DFT results

W<sub>2</sub>Mo<sub>2</sub>S<sub>7</sub>Se (P3m1, #156) ((0001) biaxial strain, ε = -0.75%) was studied in rVV10, where its E<sub>strain</sub> equals 1.725 meV/atom and its half-trace of the in-plane stress tensor (compression negative) equals -1.972 GPa.